Crystal; Symmetry; System; Functional; Remark; Result
Co₂Al₂Ge; P3̄m1; neutral interstitial Co, cell size N_atoms = 30; HSE12s; -; DOS near EF (about ±0.4 eV) 0.289 states/eV per atom
ZnSnSiO₅; Amm2; neutral Zn on the Sn site, cell size N_atoms = 48; TM; -; "cell spin magnetic moment 1.999 Bohr magnetons; maximum local spin moment 0.432 Bohr magnetons"
Y3Fe4Si4; I-43m; neutral Y vacancy, 33-atom cell, from the pure elements; DFT-PBEsol; -; E_form 3.5 eV
SiSn; C2; Sb on the Sn site (site 3 of 5), 1-in-15 replacement; r2SCAN-L; doubtful: it includes the strain energy of another functional's geometry; substitution energy E_sub 0.5 eV
Sc₂CoAl₄Ge₂; I4/mmm; -; PET-OMat-S (machine-learned potential); without LO-TO splitting; highest phonon wavenumber at q = 0 (without LO–TO splitting) 368 1/cm
Co₂PdNi₆; C2/m; (001) surface plane, 14.2 Å thick film; DFT-HSE06; -; "DOS near EF (about ±0.2 eV) 0.234 states/eV per atom; DOS spin polarization near EF -5.96 %; maximum local spin moment 2.213 Bohr magnetons"
Mg₂Hg₂Se₃S; Pm; -; mBEEF; doubtful; hole effective mass (harmonic mean over directions) 0.620 m0
V6IrAl; Pm-3; neutral H interstitial, 32-atom cell; MS-PBEl; -; DOS near EF (about ±0.4 eV) 0.865 states/eV per atom
sodium nickel oxide; Pmmn; -; DFT-PBEsol; -; DOS near EF (about ±0.2 eV) 0.295 states/eV per atom
Li₃LaAs₂; P3̄m1; (101̄0) surface plane, 18.7 Å thick film; DFT-r2SCAN; -; specific surface energy 1.2 J/m^2
HfTaAg; P4/nmm; Mo on the Ta site, 1-in-8 replacement; r2SCAN+SOC; -; DOS near EF (about ±0.4 eV) 0.765 states/eV per atom
MoRh₇; Fm3̄m; neutral Mo vacancy defect, cell size N_atoms = 32; DFT-PBEsol; -; DOS near EF (about ±0.4 eV) 1.099 states/eV per atom